TPSS predicts that the neutral As self-interstitial (Asᵢ) in tetragonal palladium diarsenide (PdAs₂) in I4/mmm, #139 (As-rich environment, 27 atoms per supercell) (remark: doubtful: it includes the strain energy of another functional's geometry) has an E_form of 2.40 eV. MACE-MPA-0 (machine-learned potential) predicts that a neutral Sn-on-Si antisite defect (Sn_Si) (site 2 of 2) in monoclinic SnGe₃Si₂N₈ in Pm, #6 (supercell size: 28 atoms, reference: pure elements) has an E_form of 4.07 eV. LAK predicts that a neutral vacant Al site (Va_Al) (site 2 of 3) in monoclinic Al₅InN₆ in P2/m, #10 (supercell size: 24 atoms, reference: pure elements) (remark: doubtful: it includes the strain energy of another functional's geometry) has an E_form of 7.21 eV. DFT-PBE predicts that a neutral vacant O site (Va_O) (next to 1 Mg and 2 Si) in monoclinic magnesium metasilicate (MgSiO₃) in C2/m, #12 (supercell size: 30 atoms, reference: pure elements) (remark: doubtful: it includes the strain energy of another functional's geometry) has an E_form of 6.41 eV.